With ωB97X-D3(BJ), we obtain for the gas-phase ligand exchange Pt(acac)2 + BH3 → PtH(acac) + BH2OC(CH3)(CHC(CH3)(O)) (acac: acetylacetonate) an entropy of reaction at 298 K and 1 bar of 69.9 J/(mol K) and a zero-point energy correction to the reaction enthalpy of 6.8 kJ mol⁻¹.
With ωB97X-D3(BJ), we obtain for the gas-phase oxidative addition Co(CO)2(NO) + NH3 → CoH(NH2)(CO)2(NO) (remark: spin-contaminated; a species has a lower, rearranged form; the path may end in a higher isomer of the product) an entropy of reaction at 298 K and 1 bar of -143.2 J/(mol K) and a zero-point energy correction to the reaction enthalpy of -2.9 kJ mol⁻¹.
With ωB97X-D3(BJ), we obtain for the gas-phase addition MoO2Br2 + HCl → MoO(OH)Br2Cl an entropy of reaction at 298 K and 1 bar of -133.1 J/(mol K) and a zero-point energy correction to the reaction enthalpy of 12.5 kJ mol⁻¹.
Calculations on the gas-phase protolysis Rh(Me-amd)(CO)2 + HI → RhI(CO)2 + HMe-amd (HMe-amd: N,N'-dimethylacetamidine, Me-amd: N,N'-dimethylacetamidinate) with ωB97X-D3(BJ) yield an entropy of reaction at 298 K and 1 bar of 41.5 J/(mol K) and a zero-point energy correction to the reaction enthalpy of 13.7 kJ mol⁻¹.